We ran GGA-PBEsol on MgCdZn3Se5 (R3m, no. 160) and found that its single-crystal elastic constant C13 is 37.51 GPa, its single-crystal elastic constant C33 is 104.5 GPa, its single-crystal elastic constant C44 is 16.49 GPa, its Poisson's ratio (Hill) is 0.338, its polycrystalline P-wave velocity is 4.131 km/s and its aggregate shear-wave velocity VS is 2.044 km/s.
When LiLaSTe (P3m1, no. 156) is calculated with HISS, the single-crystal elastic constant C13 is 22.96 GPa, the single-crystal elastic constant C33 is 46.18 GPa, the single-crystal elastic constant C44 is 11.97 GPa, the Poisson's ratio (Hill) is 0.303, the polycrystalline P-wave velocity is 3.741 km/s and the aggregate shear-wave velocity VS is 1.988 km/s.
We ran GGA-PBEsol on RbNaCdSe2 (I-4m2, no. 119) and found that its single-crystal elastic constant C13 is 10.68 GPa, its single-crystal elastic constant C33 is 32.33 GPa, its single-crystal elastic constant C44 is 4.57 GPa, its Poisson's ratio (Hill) is 0.304, its polycrystalline P-wave velocity is 2.772 km/s and its aggregate shear-wave velocity VS is 1.470 km/s.
We ran GGA-PBEsol on Al3P2As (P3m1, no. 156) and found that its single-crystal elastic constant C13 is 43.69 GPa, its single-crystal elastic constant C33 is 157.6 GPa, its single-crystal elastic constant C44 is 38.34 GPa, its Poisson's ratio (Hill) is 0.274, its empirical Vickers hardness estimate is 6.582 GPa and its polycrystalline P-wave velocity is 7.022 km/s.
When trirutile ZnTa2O6 is calculated with GGA-PBEsol, the single-crystal elastic constant C13 is 151.1 GPa, the single-crystal elastic constant C33 is 379.6 GPa, the single-crystal elastic constant C44 is 78.31 GPa, the Poisson's ratio (Hill) is 0.314, the polycrystalline P-wave velocity is 6.085 km/s and the aggregate shear-wave velocity VS is 3.168 km/s.
We ran HSEsol on MgY2HfO6 (R-3) and found that its single-crystal elastic constant C13 is 36.50 GPa, its single-crystal elastic constant C33 is 134.4 GPa, its single-crystal elastic constant C44 is 50.07 GPa, its Poisson's ratio (Hill) is 0.240, its polycrystalline P-wave velocity is 5.825 km/s and its aggregate shear-wave velocity VS is 3.407 km/s.
We ran GGA-PBEsol on NaCuS (P4/nmm, no. 129) and found that its single-crystal elastic constant C13 is 35.64 GPa, its single-crystal elastic constant C33 is 82.91 GPa, its single-crystal elastic constant C44 is 28.48 GPa, its Poisson's ratio (Hill) is 0.275, its polycrystalline P-wave velocity is 4.790 km/s and its aggregate shear-wave velocity VS is 2.671 km/s.
When TiPtCu2 (I4/mmm) is calculated with GGA-PBEsol, the single-crystal elastic constant C13 is 161.3 GPa, the single-crystal elastic constant C33 is 241.4 GPa, the single-crystal elastic constant C44 is 119.7 GPa, the isotropically averaged Drude plasma energy is 4.448 eV, the basal-plane Drude plasma energy ħω_p is 4.987 eV and the c-axis unscreened plasma energy is 3.100 eV.
When Ga2AlP2As (P3m1, no. 156) is calculated with PBEsol+D3(BJ), the single-crystal elastic constant C13 is 46.28 GPa, the single-crystal elastic constant C33 is 167.5 GPa, the single-crystal elastic constant C44 is 40.56 GPa, the Poisson's ratio (Hill) is 0.273, the empirical Vickers hardness estimate is 6.995 GPa and the polycrystalline P-wave velocity is 6.066 km/s.
When SrCr2Sb2 (P-3m1) is calculated with GGA-PBEsol, the single-crystal elastic constant C13 is 34.03 GPa, the single-crystal elastic constant C33 is 73.94 GPa, the single-crystal elastic constant C44 is 25.71 GPa, the maximum spin magnetic moment on a single atom is 3.676 Bohr magnetons, the Poisson's ratio (Hill) is 0.313 and the polycrystalline P-wave velocity is 3.804 km/s.
We ran r²SCAN on Y2SnSe (R-3m, no. 166) and found that its single-crystal elastic constant C13 is 45.73 GPa, its single-crystal elastic constant C33 is 101.9 GPa, its single-crystal elastic constant C44 is 53.83 GPa, its Poisson's ratio (Hill) is 0.266, its polycrystalline P-wave velocity is 4.324 km/s and its aggregate shear-wave velocity VS is 2.440 km/s.
We ran GGA-PBEsol on TiNi2Cu (I-4m2, no. 119) and found that its single-crystal elastic constant C13 is 144.1 GPa, its single-crystal elastic constant C33 is 295.4 GPa, its single-crystal elastic constant C44 is 113.8 GPa, its isotropically averaged Drude plasma energy is 4.107 eV, its basal-plane Drude plasma energy ħω_p is 4.420 eV and its orientationally averaged ρλ figure of merit is 13.65 10⁻¹⁶ Ω m².
When BeZnS2 (I-42d, no. 122) is calculated with GGA-PBEsol, the single-crystal elastic constant C13 is 66.66 GPa, the single-crystal elastic constant C33 is 125.5 GPa, the single-crystal elastic constant C44 is 62.73 GPa, the Poisson's ratio (Hill) is 0.270, the polycrystalline P-wave velocity is 6.597 km/s and the aggregate shear-wave velocity VS is 3.704 km/s.
When Ag3WO3F3 (R3, no. 146) is calculated with r²SCAN, the single-crystal elastic constant C13 is 44.55 GPa, the single-crystal elastic constant C33 is 52.29 GPa, the single-crystal elastic constant C44 is 6.48 GPa, the Poisson's ratio (Hill) is 0.425, the polycrystalline P-wave velocity is 3.137 km/s and the aggregate shear-wave velocity VS is 1.133 km/s.
When Pt2CuZn (P4/mmm, no. 123) is calculated with HSE, the single-crystal elastic constant C13 is 168.5 GPa, the single-crystal elastic constant C33 is 209.0 GPa, the single-crystal elastic constant C44 is 90.19 GPa, the Poisson's ratio (Hill) is 0.345, the polycrystalline P-wave velocity is 4.249 km/s and the aggregate shear-wave velocity VS is 2.065 km/s.
We ran r²SCAN on Ga5P3Sb2 (I-4m2) and found that its single-crystal elastic constant C13 is 48.50 GPa, its single-crystal elastic constant C33 is 113.1 GPa, its single-crystal elastic constant C44 is 54.22 GPa, its Poisson's ratio (Hill) is 0.236, its empirical Vickers hardness estimate is 6.765 GPa and its polycrystalline P-wave velocity is 5.168 km/s.
We ran GGA-PBEsol on Na2SrPbI6 (R3) and found that its single-crystal elastic constant C13 is 13.46 GPa, its single-crystal elastic constant C33 is 21.72 GPa, its single-crystal elastic constant C44 is 6.88 GPa, its Poisson's ratio (Hill) is 0.356, its polycrystalline P-wave velocity is 2.234 km/s and its aggregate shear-wave velocity VS is 1.055 km/s.
We ran GGA-PBEsol on Ni8Ga (I4/mmm) and found that its single-crystal elastic constant C13 is 181.8 GPa, its single-crystal elastic constant C33 is 298.5 GPa, its single-crystal elastic constant C44 is 134.3 GPa, its maximum spin magnetic moment on a single atom is 0.437 Bohr magnetons, its Poisson's ratio (Hill) is 0.311 and its polycrystalline P-wave velocity is 6.091 km/s.
We ran rVV10 on VMoSe2Te2 (P-6m2, no. 187) and found that its single-crystal elastic constant C13 is 14.04 GPa, its single-crystal elastic constant C33 is 50.28 GPa, its single-crystal elastic constant C44 is 11.96 GPa, its maximum spin magnetic moment on a single atom is 0.936 Bohr magnetons and its Poisson's ratio (Hill) is 0.277.
We ran AM05 on SnZrBr6 (R-3) and found that its single-crystal elastic constant C13 is 8.57 GPa, its single-crystal elastic constant C33 is 26.46 GPa, its single-crystal elastic constant C44 is 13.95 GPa, its Poisson's ratio (Hill) is 0.174, its polycrystalline P-wave velocity is 2.316 km/s and its aggregate shear-wave velocity VS is 1.455 km/s.
When W2MoPt (P4/mmm, no. 123) is calculated with GGA-PBEsol, the single-crystal elastic constant C13 is 264.7 GPa, the single-crystal elastic constant C33 is 411.1 GPa, the single-crystal elastic constant C44 is 189.7 GPa, the Poisson's ratio (Hill) is 0.318, the polycrystalline P-wave velocity is 5.215 km/s and the aggregate shear-wave velocity VS is 2.692 km/s.
When BaMg2Cu (R3m, no. 160) is calculated with GGA-PBEsol, the single-crystal elastic constant C13 is 17.40 GPa, the single-crystal elastic constant C33 is 28.70 GPa, the single-crystal elastic constant C44 is 11.81 GPa, the isotropically averaged Drude plasma energy is 4.410 eV, the basal-plane Drude plasma energy ħω_p is 4.985 eV and the c-axis unscreened plasma energy is 2.939 eV.
When HfOHI (R-3m) is calculated with HSE06+D3(BJ), the single-crystal elastic constant C13 is 15.54 GPa, the single-crystal elastic constant C33 is 81.83 GPa, the single-crystal elastic constant C44 is 14.93 GPa and the Poisson's ratio (Hill) is 0.269.
When BaSrS2O8 (R-3, no. 148) is calculated with HSE, the single-crystal elastic constant C13 is 32.85 GPa, the single-crystal elastic constant C33 is 52.46 GPa, the single-crystal elastic constant C44 is 31.40 GPa, the Poisson's ratio (Hill) is 0.294, the polycrystalline P-wave velocity is 4.328 km/s and the aggregate shear-wave velocity VS is 2.336 km/s.